Q: What does r2SCAN give for orthorhombic YF3 in Pnma?
A: The electron effective mass for density of states calculations is 6.4 m_0, the effective conduction band density of states (300 K) is 4.1e+20 cm⁻³, the energy separation to the next conduction band is 0.00 eV, the mh* is 9.6 m_0, the DOS effective mass m*_DOS (holes) is 19 m_0 and the effective density of states in the valence band at 300 K is 2.1e+21 cm⁻³.

Q: What does r²SCAN+rVV10 give for vacancy-ordered double perovskite I6Rb2Ti?
A: The electron effective mass for density of states calculations is 6.0 m_0, the effective conduction band density of states (300 K) is 3.7e+20 cm⁻³, the energy separation to the next conduction band is 0.00 eV, the mh* is 1.0 m_0, the DOS effective mass m*_DOS (holes) is 4.0 m_0 and the effective density of states in the valence band at 300 K is 2e+20 cm⁻³.

Q: What does r²SCAN+rVV10 give for FrNbS4 in C2/c, No. 15?
A: The electron effective mass for density of states calculations is 1.9 m_0, the effective conduction band density of states (300 K) is 6.5e+19 cm⁻³, the energy separation to the next conduction band is 0.95 eV, the mh* is 2.8 m_0, the DOS effective mass m*_DOS (holes) is 7.8 m_0 and the effective density of states in the valence band at 300 K is 5.4e+20 cm⁻³.

Q: What does r²SCAN+rVV10 give for Br2HgIK in P2_1/m, No. 11?
A: The electron effective mass for density of states calculations is 0.50 m_0, the effective conduction band density of states (300 K) is 8.8e+18 cm⁻³, the energy separation to the next conduction band is 0.32 eV, the mh* is 1.4 m_0, the DOS effective mass m*_DOS (holes) is 2.9 m_0 and the effective density of states in the valence band at 300 K is 1.2e+20 cm⁻³.

Q: What does r2SCAN give for BaAl4S7 in Pmn21?
A: The electron effective mass for density of states calculations is 0.68 m_0, the effective conduction band density of states (300 K) is 1.4e+19 cm⁻³, the energy separation to the next conduction band is 0.39 eV, the mh* is 2.1 m_0, the DOS effective mass m*_DOS (holes) is 3.4 m_0 and the effective density of states in the valence band at 300 K is 1.5e+20 cm⁻³.

Task: estimate the r²SCAN+U result for Mg2TaVO6 in P21/m.
Answer: electron effective mass for density of states calculations 4.2 m_0, effective conduction band density of states (300 K) 2.1e+20 cm⁻³, separation between the lowest conduction band and the next one of the same spin 0.06 eV, mh* 9.8 m_0, DOS effective mass m*_DOS (holes) 14 m_0 and effective density of states in the valence band at 300 K 1.4e+21 cm⁻³

Q: What does r2SCAN give for KLa2O6Ta in C2/m, No. 12?
A: The electron effective mass for density of states calculations is 3.9 m_0, the effective conduction band density of states (300 K) is 1.9e+20 cm⁻³, the energy separation to the next conduction band is 0.60 eV, the mh* is 5.5 m_0, the DOS effective mass m*_DOS (holes) is 12 m_0 and the effective density of states in the valence band at 300 K is 1e+21 cm⁻³.

Task: estimate the r²SCAN+U result for Ca4Mn3O3(BO3)3(CO3) in P63.
Answer: electron effective mass for density of states calculations 5.1 m_0, effective conduction band density of states (300 K) 2.9e+20 cm⁻³, separation between the lowest conduction band and the next one of the same spin 0.00 eV, absolute energy difference between the majority- and minority-spin conduction band edges 1.19 eV, mh* 5.4 m_0 and DOS effective mass m*_DOS (holes) 3.9 m_0

Task: estimate the r2SCAN result for β-YF3-type F3Gd.
Answer: electron effective mass for density of states calculations 47 m_0, effective conduction band density of states (300 K) 8e+21 cm⁻³, separation between the lowest conduction band and the next one of the same spin 0.00 eV, absolute energy difference between the majority- and minority-spin conduction band edges 2.06 eV, mh* 15 m_0 and DOS effective mass m*_DOS (holes) 14 m_0

Q: What does r²SCAN+rVV10 give for Bi4Br2O9Te2 in P4mm, No. 99?
A: The electron effective mass for density of states calculations is 0.32 m_0, the effective conduction band density of states (300 K) is 4.5e+18 cm⁻³, the energy separation to the next conduction band is 1.28 eV, the mh* is 1.4 m_0, the DOS effective mass m*_DOS (holes) is 1.4 m_0 and the effective density of states in the valence band at 300 K is 4.3e+19 cm⁻³.

Task: estimate the r²SCAN+rVV10 result for K4I3Cl in Cmmm.
Answer: electron effective mass for density of states calculations 0.37 m_0, effective conduction band density of states (300 K) 5.7e+18 cm⁻³, energy separation to the next conduction band 0.75 eV, mh* 2.6 m_0, DOS effective mass m*_DOS (holes) 3.5 m_0 and effective density of states in the valence band at 300 K 1.7e+20 cm⁻³

Task: estimate the r²SCAN+rVV10 result for BrHPbSe in C2/m, No. 12.
Answer: electron effective mass for density of states calculations 0.99 m_0, effective conduction band density of states (300 K) 2.5e+19 cm⁻³, energy separation to the next conduction band 0.88 eV, mh* 0.95 m_0, DOS effective mass m*_DOS (holes) 1.9 m_0 and effective density of states in the valence band at 300 K 6.3e+19 cm⁻³